First-principles data

With WC, we obtain for Ca3Zn3Cd (space group Imm2, no. 44) a density of states within about 0.2 eV of the Fermi level of 0.725 states/eV per atom.
With PET-OMAD-S (machine-learned potential), we obtain for In3Al3As4Sb2 (space group Cm, no. 8) a lowest optical phonon at the zone centre (negative if imaginary) of 34.29 cm⁻¹.
Calculations on CsRbO2 (space group C2221) (C2 order with 75% unlike pairs) with r2SCAN yield an energy relative to the C2/c order of 0.322 meV/atom.
With r2SCAN, we obtain for 14H-SiC (space group P3m1, no. 156) a calculated smallest direct gap of 3.327 eV. In experiments on SiC (cubic, F-43m), the smallest direct gap is 6.0 eV (300 K).
With HSE06, we obtain for TiTa2C (space group Cmmm, no. 65) (on the lattice of ZrTa2C) a density of states within about 0.2 eV of the Fermi level of 0.447 states/eV per atom and a mean Fermi velocity of 4.681 10⁵ m/s.
Calculations on Pb3Cd2Se5 (space group R-3m, no. 166) (+2% uniaxial strain along [11-20]) with HSE06 yield a calculated band gap of 0.85 eV.
With HISS, we obtain for Pt5PbGe (space group P4/mmm, no. 123) a bulk modulus of 209 GPa.
Calculations on BCl3 (space group P63/m, no. 176) (at 8 GPa) with PBEsol+D3 yield a shear modulus (Hill average) of 25.01 GPa, a Young's modulus (Hill average) of 64.72 GPa, an elastic constant C11 of 105.5 GPa, an elastic constant C12 of 31.65 GPa and an elastic constant C13 of 29.42 GPa.
Calculations on NaBaCdSb (space group P-43m) with r2SCAN+SOC (remark: doubtful: it includes the strain energy of another functional's geometry) yield an energy relative to the F-43m order of 108.6 meV/atom.
With LDA, we obtain for U3Os2NiAl3 (space group P-62m, no. 189) a density of states within about 0.2 eV of the Fermi level of 1.881 states/eV per atom, a spin polarisation near the Fermi level of 50.24 % and a largest spin moment on one atom of 1.122 μB.
With HSE06, we obtain for HfScIr2 (space group Fm-3m, no. 225) a density of states within about 0.2 eV of the Fermi level of 0.664 states/eV per atom and a mean Fermi velocity of 5.449 10⁵ m/s.
Calculations on PuRu2Si2 (space group Fmmm, no. 69) (+3.6% biaxial strain in the (001) plane) with r2SCAN (remark: not the ground state) yield a density of states within about 0.4 eV of the Fermi level of 0.725 states/eV per atom, a spin polarisation near the Fermi level of 8.61 %, a largest spin moment on one atom of 5.023 μB, an energy relative to the unstrained cell of 52.47 meV/atom and a mean in-plane stress, positive in tension of 11.07 GPa.
With HISS, we obtain for PrCoSi (space group P4/nmm, no. 129) (remark: doubtful: the cells may be in different spin or electronic states, so their differences needn't come from the stated change) a net moment of 0.72 μB per atom.
With HSE06, we obtain for Sr2RhPt3Si4 (space group P-4m2, no. 115) a bulk modulus of 130 GPa.
With rev-vdW-DF2, we obtain for Sb3Ga3N5As (space group P3m1, no. 156) (at 3 GPa) a density of states within about 0.4 eV of the Fermi level of 0.265 states/eV per atom.
With MACE-MPA-0 (machine-learned potential), we obtain for Ti2V2C3N (space group R-3m, no. 166) a lowest optical phonon at the zone centre (negative if imaginary) of 149.8 cm⁻¹.
Calculations on Mg4Nb2Se9 (space group P63/m, no. 176) with PBEsol yield a volume of 23.3 Å³ per atom.
Calculations on Na4CuBr5 (space group R3m, no. 160) with PET-MAD-S 1.6 (machine-learned potential) (remark: without LO-TO splitting) yield a top optical phonon of 232 cm⁻¹.
With HSE06, we obtain for NaScAsH (space group P63mc) (on the lattice of NaAlAsH) a calculated band gap of 2.47 eV.
Calculations on MgY3Al2 (space group P4/mmm, no. 123) with PBEsol yield a bulk modulus of 59 GPa.
Calculations on Hf4AuCu2Ga (space group R-3m) with r2SCAN+SOC yield an energy of formation of -0.28 eV per atom.
Calculations on Tl2PdF3Br (space group Amm2, no. 38) (+2.25% shear strain between [001] and [100]) with GLLB-SC yield a hole mass (harmonic mean over directions) of 1.339 m_e.
With r2SCAN, we obtain for Cs2SnF2I4 (space group I4/mmm, no. 139) a mean electron mass of 0.56 electron masses.
Calculations on SnIn2Se4 (space group R3m, no. 160) (R3m order with 30% unlike pairs) with r2SCAN+rVV10 yield a density of 6.076 g/cm³, a mean distance to the nearest neighbour of 2.757 Å, a lattice constant a of 4.016 Å and a lattice constant c of 77.97 Å.
Calculations on Ba2CdH6 (space group I4/mmm, no. 139) with LDA (VWN) yield a mean electron mass of 0.45 electron masses.
Calculations on Li7Mn5O12 (space group P2/m) (-3% biaxial strain in the (100) plane) with optB86b-vdW yield a net moment of 0.50 μB per atom.
With r2SCAN, we obtain for Co6CuAg (space group Pmm2, no. 25) (at 7.5 GPa) a density of states within about 0.2 eV of the Fermi level of 0.660 states/eV per atom, a spin polarisation near the Fermi level of -58.40 % and a largest spin moment on one atom of 2.011 μB.
With PBEsol, we obtain for InGa5P6 (space group Pmm2, no. 25) (+2.25% shear strain between [100] and [010]) (remark: doubtful: the k-points may have missed a band edge, or a crossing of bands) a mean electron mass of 0.19 electron masses.
Calculations on Fe3NiSi4 (space group R3, no. 146) (at 2.5 GPa) with LAK yield a density of states within about 0.2 eV of the Fermi level of 0.332 states/eV per atom, a spin polarisation near the Fermi level of -53.81 % and a largest spin moment on one atom of 0.860 μB.
Calculations on ordered Y3Sc0.5Ga0.5N4 (space group P2/m, no. 10) with MACE-MPA-0 (machine-learned potential) (remark: without LO-TO splitting) yield a top optical phonon of 568 cm⁻¹.
Calculations on Pd2Cd (space group C2/m) with r2SCAN yield a density of states within about 0.2 eV of the Fermi level of 0.350 states/eV per atom, a shear modulus (Hill average) of 42.05 GPa, a Young's modulus (Hill average) of 114.8 GPa, a Poisson's ratio (Hill average) of 0.365, a longitudinal speed of sound in a polycrystal of 4.222 km/s and a transverse speed of sound in a polycrystal of 1.948 km/s.
With PBEsol, we obtain for Rb2GeBr2I2 (space group I4/mmm, no. 139) an energy of formation of -1.29 eV per atom.